Calculated properties

[r2SCAN+D3(BJ)-ATM] Ba2OHI(100) surface (No. 12), film thickness 6.1 Å: calculated direct band gap = 3.591 eV
[HSEsol] zinc metagermanate ilmenite(10-11) surface, film thickness 16.5 Å: calculated direct band gap = 3.555 eV